Calculated properties

HgBaKSb (F-43m) / PBEsol / bulk modulus 26 GPa
In2Ga2As3Sb (P3m1) / PET-OMat-S (machine-learned potential) / bulk modulus 47 GPa